We ran r²SCAN on HfO8TiV2 in P1 (remark: doubtful: it includes the strain energy of another functional's geometry) and found that its enthalpy of mixing ΔH_mix from the Pc end members TiVO4 and HfVO4 is -5.482 meV per atom.